Calculated properties

Ca6PoSe5 (C2/m, #12)
functional: r²SCAN+rVV10
Bader volume averaged over Ca sites: 14.1 Å3
Bader volume averaged over Po sites: 47.2 Å3
Bader volume averaged over Se sites: 38.9 Å3

Sc4NbGa3 (I4/mcm, #140)
functional: DFT-r2SCAN
Bader volume averaged over Sc sites: 12.5 Å3
Bader volume averaged over Nb sites: 21.1 Å3
Bader volume averaged over Ga sites: 27.7 Å3